Computed values

Q: What does PBEsol on rescaled r²SCAN geometries give for a freestanding 1.23-nm-thick (111)-oriented thin film of CoSi2 (cobalt disilicide) (#225) (atomic layers: 12, termination: Si on Co (both surfaces), as-cut outer layer spacing: 0.77 Å, adsorbate: F (ordered, top surface), coverage: 8.2 atoms/nm², temperature: 300 K, current direction: [1-21]) (remark: not checked against measurements)?
A: The ballistic conductance per width (Fermi level shifted by -0.2 eV) is 12.1 G₀/nm, the ballistic conductance per width (Fermi level shifted by -0.1 eV) is 12.2 G₀/nm, the ballistic conductance per width (Fermi level shifted by +0.1 eV) is 9.99 G₀/nm and the ballistic conductance per width (Fermi level shifted by +0.2 eV) is 8.59 G₀/nm.

Task: estimate the r²SCAN result for an O atom (bonded to 1 Ga and 2 Zn; 3.19 Å from the defect) at an O vacancy (charge +2; the missing O was bonded to 1 Ga and 2 Zn; nearest metals Zn at 2.5 Å, Zn at 2.5 Å, Ga at 2.9 Å, Ga at 3.1 Å and Ga at 3.4 Å) in a-GaZnO (Ga:Zn = 1:2) (remark: not checked against measurements; a learned potential made the glass; includes a lasting rearrangement of the glass; without the cell's charged background, about 0.2 eV higher per unit of positive charge; with the core hole its sign may differ).
Answer: initial-state O 1s binding-energy shift (relative to its element's mean in the defect-free film) -0.20 eV and initial-state O 1s binding-energy shift (relative to the same atom without the defect) 0.19 eV

Q: What does r²SCAN+rVV10 give for a short-circuited CoAl(110)/HfO2(001)/CoAl(110) capacitor with a ferroelectric Pca2_1 film (8 cation planes thick, CsCl-type CoAl strained to fit the film, abrupt single-domain model, polarization counted from cubic fluorite, at the interface that the polarization points toward) (remark: not checked against measurements; the electrode is strained by up to 7.3%; the film reconstructed here)?
A: The areal density of contacts from the film's Hf to the electrode's Co is 20.4 per nm², the shortest length of contacts from the film's Hf to the electrode's Co is 2.74 Å, the mean length of contacts from the film's Hf to the electrode's Co is 3.08 Å, the areal density of contacts from the film's Hf to the electrode's Al is 20.4 per nm², the shortest length of contacts from the film's Hf to the electrode's Al is 2.80 Å and the mean length of contacts from the film's Hf to the electrode's Al is 3.10 Å.

Task: estimate the r²SCAN-D4//ωB97X-D3(BJ) result for gaseous As(SH)3 (name: tris(sulfanyl)arsine) (remark: not checked against measurements).
Answer: vertical ionization energy 8.61 eV, adiabatic ionization energy 8.53 eV, adiabatic electron affinity 1.10 eV and anion vertical detachment energy 2.51 eV

Task: estimate the HSE06 result for C on Si's site next to N on O's site in alpha-quartz SiO2 (P3221) (charge 0, spin 1/2, about C1 symmetry, nucleus: O with 2 Si at 1.62 Å, 2.71 Å from the atom with the most spin).
Answer: isotropic ¹⁷O hyperfine coupling a -2.02 MHz, axial ¹⁷O hyperfine coupling b (A∥ = a + 2b) -1.01 MHz, quadrupole coupling eQVzz/h of ¹⁷O -5.74 MHz, field-gradient asymmetry η 0.19, net spin on the atom (in its Voronoi cell) 0.004 electrons and net p spin on the atom (in its PAW sphere) 0.003 electrons

Task: estimate the transition-state theory on r²SCAN+rVV10 result for the reaction [CH3O3S]* + Ru(tmm)(CO)3 → [CH3O3S]Ru(tmm)(CO)2* + CO (Ru(tmm)(CO)3 = tricarbonyl(trimethylenemethane)ruthenium) at a full inhibitor layer of methanesulfonic acid (bound by MeSO3H + NH2* → CH3SO3* + NH3; 3.4 per nm²) on amorphous Si3N4 with 4.3 NH2 and 4.3 NH per nm² (1.16 nm² cell, gas at 10 Pa) (remark: not checked against measurements; its edge-sharing tetrahedra may be unusually reactive; one patch of a glass that a learned potential made; the slab has a lower form; with estimated vibrations).
Answer: Arrhenius activation energy of desorption of the gaseous product (250 °C) 0.13 eV, log10 of the prefactor of desorption of the gaseous product in s⁻¹ (250 °C) 13.6 and log10 of the rate constant of desorption of the gaseous product in s⁻¹ (250 °C) 12.3

Task: estimate the transition-state theory on rev-vdW-DF2//r²SCAN+rVV10 result for bis(ethylcyclopentadienyl)ruthenium adsorbed on a full inhibitor layer of butanoic acid (bound by nPrCOOH → C4H7O2* + ½ H2; 6.3 per nm²) on clean (0001) surface of ruthenium (1.57 nm² slab cell, gas phase at 10 Pa) (remark: not checked against measurements; with estimated vibrations).
Answer: log10 of the equilibrium fractional coverage by the intact molecule, ignoring reactions (250 °C) -10.4

Q: What does ωB97X-D3(BJ) give for gaseous ScMe2(OH)⁺ (doublet, cation of: hydroxodimethylscandium)?
A: The zero-point energy is 2.154 eV.

Task: estimate the r²SCAN+rVV10 result for the reaction Si-N + H2O → Si-OH + H-N of one molecule with one Si-N bond in amorphous hydrogenated silicon-rich nitride (SiN:H) with 13 atomic percent hydrogen (simulation cell Si52N56H16) (in the reaction product formed at one typical 1.71 Å bond, where the attacked Si had 4 N ligands and the departing N bound 3 Si at 105° and 117° to that bond) (remark: the glass is a bond-switching model; other bonds change too; the attacked bond doesn't fully break).
Answer: distance from the attacked Si to the leaving N 1.83 Å, distance from the attacked Si to the molecule's O 1.82 Å, distance from the molecule's O to the transferred H 3.01 Å and distance from the leaving N to the transferred H 1.04 Å

Q: What does r²SCAN on r²SCAN+rVV10 geometries give for intact adsorbed C2H4 on bare amorphous InGaZnO4 (coverage 0.86 per nm²) (remark: one small patch, and a learned potential made the glass; a bond of the surface opens)?
A: The shift of the vacuum level by the adsorbate (relative to the adsorbate-free surface) is -0.21 eV.

Task: estimate the LAK ΔSCF on r²SCAN geometries result for an O atom (neighbours Zn at 1.88 Å (which has 4 O), Zn at 1.92 Å (4 O), In at 2.11 Å (6 O); 3.79 Å from the defect) at an O vacancy holding one H (charge -1; as H on metal; the missing O was bonded to 2 In and 2 Zn; nearest metals Zn at 1.9 Å, In at 2.1 Å, In at 2.1 Å, Zn at 2.5 Å and In at 3.2 Å) in amorphous In-Ga-Zn-O (In:Ga:Zn = 5:1:6) (remark: not checked against measurements; a learned potential made the glass; it may ionize in a larger cell; metals trap two of the electrons, and in HSE06 such forms are almost never as stable as charge +1; without the cell's charged background, about 0.2 eV higher per unit of positive charge).
Answer: core-level O 1s binding-energy shift (relative to its element's mean in the defect-free film) -0.41 eV

Task: estimate the PBEsol + harmonic transition-state theory on rescaled r²SCAN geometries and vibrations result for interstitial S diffusion in CuAl2 (copper dialuminide) (#140) (H2S/H2 atmosphere with 1 bar of each gas, along the fastest direction [001], extrapolated from the dilute regime assuming no compound forms) (remark: not checked against measurements).
Answer: log10 of the permeability in atoms/(m s) (100 °C) -2.0, log10 of the permeability in atoms/(m s) (400 °C) 7.8 and log10 of the permeability in atoms/(m s) (800 °C) 12.4

Task: estimate the LAK on r²SCAN geometries result for an O atom (neighbours Ga at 1.76 Å (which has 3 O), Ga at 1.79 Å (4 O); 2.21 Å from the defect) at an O vacancy holding one H (charge +1; as H on metal; the missing O was bonded to 3 Ga; nearest metals Ga at 1.7 Å, Ga at 1.8 Å, Ga at 2.2 Å, Ga at 3.5 Å and Ga at 3.5 Å) in a-GaZnO (Ga:Zn = 5:1) (remark: such values missed their lab check; a learned potential made the glass; the sign means little, as η is near 1).
Answer: quadrupole coupling C_Q of ¹⁷O -4.87 MHz and field-gradient asymmetry η 0.92

Task: estimate the transition-state theory on rev-vdW-DF2//r²SCAN+rVV10 result for the reaction SiHCl3(g) → SiHCl2* + Cl* (dissociative adsorption) at the two atoms of one dimer (bare Si and bare Si) on H-terminated Si(001)-(2×1) apart from the reaction site, with one C atom in the nearest equivalent top-layer site not bonded to the reaction site (lateral cell area of 2.36 nm²) (remark: r2SCAN+rVV10 missed its lab check on barriers).
Answer: log10 of the rate constant of crossing the barrier in s⁻¹ (from the adsorbed state, 800 °C) 10.7 and log10 of the rate constant of crossing the barrier in s⁻¹ (from the adsorbed state, 1000 °C) 10.8

Q: What does ωB97M-V//ωB97X-D3(BJ) give for Ru(CO)2⁺ formation via neutral loss of NH3 from Ru(CO)2(NH3)⁺ in the gas phase (remark: not checked against measurements; unsure, as CCSD(T) disagrees)?
A: The dissociation energy at 0 K is 2.19 eV.

Task: estimate the ωB97X-D3(BJ) result for the gas-phase reaction Hf(CH3)2Cp2 + HOSiH2OSiH2OH → Hf(OSiH2OSiH2OH)(CH3)Cp2 + CH4 (second reactant: a molecular model of a pair of neighbouring silanols; surface modeled: silica).
Answer: H-O Mayer bond order (longer reacting bond in the second reactant) 0.93

Q: What does HSE06 on r²SCAN+rVV10 geometries give for Ba-doped monoclinic ZrO2 (P21/c) with Ba on 3.12% of cation sites and charge-compensating vacancies on 1.56% of O sites (epitaxial constraint: polar phase (111), biaxial strain +2%, orientation of lowest energy for this phase, 1 SQS, Zr31BaO63) (remark: not checked against measurements)?
A: The energy relative to the polar Pca21 film is -10.9 meV per formula unit.

Q: What does r²SCAN give for the Σ5 (740)/(810)[001] asymmetric tilt grain boundary in fcc Cu?
A: The shortest Cu-Cu distance is 2.30 Å.

Task: estimate the r²SCAN + SOC + Boltzmann transport with a constant relaxation time result for Mg2Ir5GaB2 (#127) (DFT-r2SCAN optimised crystal structure) (remark: the same calculation in r2SCAN missed its lab check on Hall coefficients for a constant mean free path).
Answer: ordinary weak-field Hall coefficient at 295 K (negative if electron-like) (field along a) 2.67 ×10⁻¹⁰ m³/C, ordinary weak-field Hall coefficient at 295 K (negative if electron-like) (field along c) 8.98 ×10⁻¹⁰ m³/C and ordinary weak-field Hall coefficient at 295 K (negative if electron-like) (averaged over directions) 4.77 ×10⁻¹⁰ m³/C

Q: What does r²SCAN + T-matrix and Boltzmann transport give for H on the O site in monoclinic gallium oxide (threefold-coordinated O site with two tetrahedral Ga neighbors, +1 charge state, free-carrier scattering neglected, defect concentration 1×10²⁰ cm⁻³) (remark: this method missed its lab check on dopants that give free carriers; the longest shear waves are probably too slow)?
A: The mean phonon-defect scattering rate from the mass change alone (1 THz) is 0.0033 ns⁻¹.

Q: What does harmonic transition-state theory on r²SCAN+rVV10//rev-vdW-DF2 give for the reaction Rh(C2H5)Cl2* + H* → RhCl2* + C2H6* on Al/Rh-terminated RhAl(110) (remark: the same calculation in rev-vdW-DF2 missed its lab check on barriers)?
A: The log10 of the forward rate constant in s⁻¹ (200 °C, per site at unit coverages) is 4.7, the log10 of the forward rate constant in s⁻¹ (300 °C, per site at unit coverages) is 6.3, the log10 of the forward rate constant in s⁻¹ (400 °C, per site at unit coverages) is 7.4 and the log10 of the backward rate constant in s⁻¹ (300 °C, per site at unit coverages) is 2.7.

Q: What does HSE06-D3(BJ)//r²SCAN+rVV10 give for the etch step (*Ge)2(*GeH)GeH + H2(g) → (*Ge)(*GeH)GeH2 + *GeH (H2 breaking the Ge-Ge back bond) on H-terminated Ge(100)-(2×1) (one H per dimer atom) (1.28 nm² slab model) (remark: not checked against measurements)?
A: The adsorption energy before reaction (negative if bound) is -0.09 eV and the reaction energy (from the separated reactants to the product) is 0.75 eV.

Q: What does scalar-relativistic Hartree-Fock give for the Nb–La pair (neutral atoms, isolated) (state: lowest found, energy reference: free atoms) (remark: not checked against measurements)?
A: The interaction energy (0.35 Å apart) is 8724.3 eV, the interaction energy (0.4 Å apart) is 6005.1 eV, the interaction energy (0.45 Å apart) is 4322.9 eV, the interaction energy (0.5 Å apart) is 3205.5 eV, the interaction energy (0.6 Å apart) is 1832.1 eV and the interaction energy (0.7 Å apart) is 1062.5 eV.

Task: estimate the PBE0-D3(BJ) result for gaseous GaH2Me.
Answer: Ga-H distance (centre to ligand) 1.560 Å, Ga-C distance (centre to ligand) 1.954 Å, intrinsic atomic orbital charge on the central Ga 0.64 e and Bader charge on the central Ga 1.22 e

Task: estimate the r²SCAN+rVV10 result for the etch step *WO + *F → WOF(g) (the W is an adatom, and takes F from the terrace) on W(110) with 0.9 F/nm² on the terrace (A = 1.13 nm² per surface cell) (remark: not checked against measurements; the open-shell product is less sure).
Answer: overall barrier (largest rise from any state to a later one, desorption included) 6.48 eV

Task: estimate the HSE06 on r²SCAN geometries result for Se-substituted InP (F-43m, P-site dopant fraction 6.25%, dopant concentration 1.2×10²¹ cm⁻³) (periodic doping, neutral charge state, lattice vectors held at pristine r2SCAN+rVV10 values, SOC off) (remark: not checked against measurements; the sampled k-points may miss some valleys).
Answer: Fermi level above the conduction band edge 1.100 eV

Task: estimate the harmonic transition-state theory on r²SCAN+rVV10//rev-vdW-DF2 result for AlCl3* → AlCl2* + Cl* on the Al-terminated Al3Ta(110) surface (remark: the same calculation in rev-vdW-DF2 missed its lab check on barriers).
Answer: log10 of the forward rate constant in s⁻¹ (200 °C) 6.5, log10 of the forward rate constant in s⁻¹ (300 °C) 7.7, log10 of the forward rate constant in s⁻¹ (400 °C) 8.5, log10 of the backward rate constant in s⁻¹ (300 °C, per site at unit coverages) 11.8 and log10 of the reaction probability per collision from the gas (300 °C) 0.0

Task: estimate the r²SCAN with semicore states result for an O atom (bonded to 2 In and 1 Ga at 1.83 to 2.11 Å) in amorphous In-Ga-Zn-O (In:Ga:Zn = 3:1:2) (defect-free quenched configuration #5) (remark: such values missed their lab check; a learned potential made the glass).
Answer: quadrupole coupling C_Q of ¹⁷O 4.63 MHz

Q: What does PBEsol ΔSCF on r²SCAN+rVV10 geometries give for a surface N atom (bonded to 2 H and Hf, and to Si of the adsorbate; donating an H bond to O; 0.6 Å above the adsorbate-free surface's top heavy atom) beside reacted SiMe3Cl (split into C3H9Si (on N) and Cl (on Hf)) on aminated monoclinic HfO2(001), with 3.8 bridging NH2 and 3.8 bridging OH per nm² (coverage 0.95 per nm²) (remark: its lab check passed, but had no case like this; the surface is metastable, as it has a lower form; other products may be lower)?
A: The core-level N 1s binding energy (from the vacuum level of the adsorbate-free surface, calibrated to one measured line) is 403.33 eV.

Task: estimate the PBEsol result for rutile-phase TiO2 ((111) film strained 50% of the way to the lattice of RhO2, space group Imma, the ideal rutile cell's axes a ≤ b) (remark: the same calculation in PBEsol on the r2SCAN+rVV10 structure missed its lab check).
Answer: optical permittivity along a 7.27, optical permittivity along b 7.27 and optical permittivity along c 8.68

Q: What does ωB97X-D3(BJ) give for the Co(CO)2(NO)···SiH2Cl2 precursor complex on the gas-phase oxidative-addition pathway to CoH(SiHCl2)(CO)2(NO) (multiplicity: singlet) (remark: spin-contaminated)?
A: The Si-H distance (bond that the reaction breaks) is 1.47 Å, the Si-H Mayer bond order (bond that the reaction breaks) is 0.94, the Co-Si distance (bond that the reaction forms) is 3.22 Å, the Co-Si Mayer bond order (bond that the reaction forms) is 0.04, the Co-H distance (bond that the reaction forms) is 3.35 Å and the Co-H Mayer bond order (bond that the reaction forms) is 0.00.

Q: What does HSE06-D3(BJ)//r²SCAN+rVV10 give for the reaction C3H9OSi* + H* → C3H10OSi at a full inhibitor layer of (dimethylamino)trimethylsilane (bound by SiMe3(NMe2) + H* → SiC3H9* + C2H7N; 2.8 per nm²) on Cu2O(100) with 5.6 bridging OH/nm² (model of native copper oxide) (slab cell with a surface area of 1.43 nm²) (remark: r2SCAN+rVV10 missed its lab check on layers' densities and losses)?
A: The reaction energy (to the adsorbed products) is 2.25 eV, the reaction energy (to the separated products) is 3.81 eV and the desorption energy of the gaseous product is 1.56 eV.